Q: What does RPBE on rescaled r²SCAN geometries give for one F atom captured by the Hf monovacancy in B2 Hf1 in P6/mmm (remark: not checked against measurements)?
A: The log10 of the vacancy concentration per host atom required to trap 50% of the F at 100 °C is -44.0, the log10 of the vacancy concentration per host atom required to trap 50% of the F at 400 °C is -25.1 and the log10 of the vacancy concentration per host atom required to trap 50% of the F at 800 °C is -16.3.

Q: What does r²SCAN give for one F atom captured by the Zr monovacancy in B2 Zr1 in P6/mmm (remark: not checked against measurements)?
A: The log10 of the vacancy concentration per host atom required to trap 50% of the F at 100 °C is -43.1, the log10 of the vacancy concentration per host atom required to trap 50% of the F at 400 °C is -24.6 and the log10 of the vacancy concentration per host atom required to trap 50% of the F at 800 °C is -16.0.

Task: estimate the r²SCAN result for F trapped at a vacancy of Ti in Ti2CN in I41/amd (remark: not checked against measurements; the lowest interstitial has a host atom off its site, which may take a high barrier to reach; in the undisturbed crystal it would dissolve less, bind to vacancies much more strongly and perhaps move faster).
Answer: log10 of the vacancy concentration per host atom required to trap 50% of the F at 100 °C -53.5, log10 of the vacancy concentration per host atom required to trap 50% of the F at 400 °C -29.7 and log10 of the vacancy concentration per host atom required to trap 50% of the F at 800 °C -18.7